SnCdSSe in R3m / PBEsol / directionally averaged hole effective mass (harmonic mean): 0.467 m_e
ZrHfCN in #123 / PET-OMat-S (machine-learned potential) / V/N: 12 Å³/atom
SnLi₂Tl₂S₄ in #72 / PBEsol / V/N: 23 Å³/atom
beta-tin Ge in I41/amd / GFN1-xTB (tight binding) / density of states within about 0.4 eV of the Fermi energy: 0.408 states/eV per atom / E − E(diamond structure): 459.8 meV atom⁻¹